Computed values

Fe2PtCo (Pmmm) by PBE → density of states within about 0.2 eV of the Fermi level 1.067 states/eV per atom, spin polarisation near the Fermi level -69.72 %, largest spin moment on one atom 2.817 μB